Calculated properties

At the LAK on r2SCAN geometries level, an In atom (bonded to 6 O at 2.08 to 2.26 Å) in a-InZnO (In:Zn = 5:1) (pristine, quenched model 7) (remark: such values missed their lab check, which had only other elements; a learned potential made the glass) shows a quadrupole coupling C_Q of ¹¹⁵In of -160 MHz. According to r2SCAN with semicore states, an In atom (bonded to 5 O at 2.08 to 2.27 Å) in a-InGaO (In:Ga = 2:1) (pristine, quenched model 3) (remark: such values missed their lab check, which had only other elements; a learned potential made the glass) has a quadrupole coupling C_Q of ¹¹⁵In of 377 MHz.